First-principles data

Task: estimate the PBEsol + transition-state theory with r²SCAN vibrations result for Si–vacancy pair on the Ir sublattice in orthorhombic iridium monosilicide (IrSi) (Pnma) (remark: the same calculation in r2SCAN missed its lab check on diffusion in compounds; the perfect crystal would probably distort at 0 K; a lower path may exist; the crystal distorts easily, so it may depend on the cell).
Answer: log10 of the defect's own diffusion coefficient in cm²/s at 300 °C (along c) -28.3